Within PBE, intermetallic LuCoSn (#62) is found to have a maximum local spin moment of 0.000 Bohr magnetons.
Within PBE, BaSrCaMgSi2O8 (P3m1) (+1.5% uniaxial strain along [0001]) is found to have an average transverse strain of -0.292 %.
CsCuFeF6 (cesium copper iron fluoride) (#15) was studied in r2SCAN, where its maximum local spin moment equals 4.240 Bohr magnetons.
Cs4BiTaCl12 (cesium bismuth tantalum chloride) (#166) ((0001) in-plane biaxial strain of +1%) was studied in r²SCAN+D3(BJ)-ATM, where its volume equals 32.5 Å³ per atom.